Within r²SCAN + SOC + Boltzmann transport with a constant mean free path, La3Ni2B2N3 in I4/mmm (r2SCAN structure) (remark: the same calculation in r2SCAN missed its lab check; so anisotropic that a polycrystal's value can lie far from the mean) is found to have a n<sub>H</sub>(295 K) from the magnitude of the mean Hall coefficient of 1.90 ×10²² cm⁻³ and a Hall mobility per nanometre of carrier mean free path (T = 295 K) of 2.21 cm2/V·s. Within r²SCAN, bcc-W(110)/Cl/bcc-W(110) with an interfacial Cl areal density of 3.5 nm⁻² (stacking from bottom to top, close-packed rows parallel) (remark: an idealized interface; a lower structure may exist) is found to have a mean Bader charge of the interlayer's Cl atoms of -0.77 e and a shortest Cl–W interatomic distance of 2.29 Å. The reaction MoCl5 → MoCl4* + Cl* at a full inhibitor layer of butylsilane (bound by SiH3(nBu) + H* → SiC4H11* + H2; 2.7 per nm²) on a-Al<sub>2</sub>O<sub>3</sub> slab with 7.2 surface OH per nm² (surface cell area 1.11 nm²) was studied in optB88-vdW//r²SCAN+rVV10 (remark: not checked against measurements; an unconfirmed saddle; one patch of a glass that a learned potential made; the slab has a lower form), where its transition-state level, with the zero of energy at the separated reactants equals -0.20 eV, its barrier height measured from the adsorbed state equals 0.95 eV and its E<sub>TS</sub>(inhibited) − E<sub>TS</sub>(uninhibited), each at its best site equals 1.38 eV. Within r²SCAN ΔSCF on r²SCAN+rVV10 geometries, a surface Hf atom (bonded to 6 O, and to N of the adsorbate; 3.8 Å below the adsorbate-free surface's top heavy atom) beside intact adsorbed benzotriazole on amorphous HfO2 with 6.7 OH per nm² (coverage 0.84 per nm²) (remark: its lab check passed, but had no case like this; one small patch, and a learned potential made the glass; its calibration, in a metal, may not carry over; less sure for a transition metal in a compound) is found to have a BE(Hf 4f7/2) relative to E<sub>vac</sub> of the surface prior to adsorption (single-line experimental calibration) of 20.27 eV. gas-phase ligand exchange between NbF<sub>5</sub> and TiCl<sub>4</sub> to form NbClF<sub>4</sub> and TiCl<sub>3</sub>F was studied in collision-limit rate theory on ωB97M-V//ωB97X-D3(BJ) (remark: not checked against measurements; no saddle was found, and the real rate may be far lower; one step's saddle wasn't found in DFT), where its log10 of the upper-bound bimolecular rate constant in cm³/(molecule·s) at 100 °C (high-pressure limit) equals -9.8, its log10 of the upper-bound bimolecular rate constant in cm³/(molecule·s) at 200 °C (high-pressure limit) equals -9.7, its log10 of the upper-bound bimolecular rate constant in cm³/(molecule·s) at 300 °C (high-pressure limit) equals -9.6 and its log10 of the upper-bound bimolecular rate constant in cm³/(molecule·s) at 400 °C (high-pressure limit) equals -9.6. wurtzite-type Al<sub>0.75</sub>Sc<sub>0.25</sub>N with boron substituted on 8.33% of the cation sites (film orientation (0001), biaxial strain -1%, one Al<sub>32</sub>Sc<sub>12</sub>B<sub>4</sub>N<sub>48</sub> SQS, switching path: uniform, via layered hexagonal) was studied in PBEsol, where its switched charge density along c divided by two (P<sub>s</sub>) equals 123.6 μC cm⁻². wurtzite AlN with Be on 12.5% of the cation sites and Ti on 12.5% of the cation sites (stress-free, one quasi-random Al36Be6Ti6N48 cell) was studied in HSE06 (remark: this method missed its lab check), where its computed band-gap energy (counting any defect levels) equals 3.01 eV. Within ωB97M-V//r²SCAN+rVV10, the reaction N-H* + Hf(NO3)4 → N-Hf(NO3)3* + HNO3 at a full inhibitor layer of acetic acid (bound by AcOH + NH2* → C2H3O2* + NH3; 4.3 per nm²), less one molecule per cell, on a-Si<sub>3</sub>N<sub>4</sub> with 4.3 NH<sub>2</sub>/nm² and 4.3 NH/nm² (surface cell area 1.16 nm²) (remark: not checked against measurements; its edge-sharing tetrahedra may be unusually reactive; one patch of a glass that a learned potential made; the slab has a lower form) is found to have a transition-state level, with the zero of energy at the separated reactants of -0.18 eV, a barrier height measured from the adsorbed state of 1.44 eV, an E<sub>TS</sub>(inhibited) − E<sub>TS</sub>(uninhibited), each at its best site of 0.61 eV, a reaction energy with the products still adsorbed, referenced to the separated reactants of -1.01 eV and an overall reaction energy, separated reactants to separated products of -0.36 eV. Within r²SCAN, a Zn atom (bonded to 4 O; 3.66 Å from the defect) at an O vacancy holding two H (charge +2; as one H on metal and a hydroxyl; the missing O was bonded to 1 In, 1 Ga and 2 Zn; nearest metals Ga at 1.9 Å, Zn at 2.0 Å, Zn at 2.2 Å, In at 3.1 Å and Ga at 3.5 Å) in non-crystalline In–Ga–Zn oxide with [In]:[Ga]:[Zn] = 1:3:6 (remark: not checked against measurements; a learned potential made the glass; without the cell's charged background, about 0.2 eV higher per unit of positive charge; with the core hole its sign may differ) is found to have a Zn 1s binding energy shift in the initial-state approximation, relative to the Zn mean in the pristine film of 0.55 eV and a Zn 1s binding energy shift in the initial-state approximation, relative to the same atom without the defect of -0.06 eV. Within r²SCAN, an O atom (bonded to 1 In and 2 Ga; 3.66 Å from the defect) at an O vacancy (charge 0; the missing O was bonded to 2 In and 1 Ga; nearest metals In at 1.8 Å, In at 2.3 Å, Ga at 2.6 Å, Ga at 3.0 Å and Ga at 3.3 Å) in non-crystalline In–Ga–Zn oxide with [In]:[Ga]:[Zn] = 3:2:1 (remark: such values missed their lab check; a learned potential made the glass; it may ionize in a larger cell) is found to have a ¹⁷O quadrupole coupling C_Q (eQV_zz/h) of 4.93 MHz and an asymmetry η<sub>Q</sub> of the quadrupole coupling tensor of 0.69. Within LDA, Ruddlesden-Popper Sr5Ti4O13 ((001) film at +3% biaxial strain, space group Cmc21, the ideal Ruddlesden-Popper cell's axes a ≤ b, single domain at 0 K and fixed strain) (remark: the same calculation in r2SCAN+rVV10 missed its lab check; the cell is polar, so this may be a frozen ferroelectric's response) is found to have a static relative permittivity ε<sub>r</sub> (lowest principal value) of 29.2, a middle eigenvalue of the static dielectric tensor of 43.9 and a largest eigenvalue of the static dielectric tensor of 69.0. Within r²SCAN-D4//ωB97X-D3(BJ), the dissociative attachment of a free electron to C<sub>2</sub>H<sub>5</sub>I (gas phase, products CH<sub>3</sub>CHI⁻ and H) (parent molecule: iodoethane) (remark: not checked against measurements) is found to have a thermodynamic threshold energy at 0 K of 3.20 eV.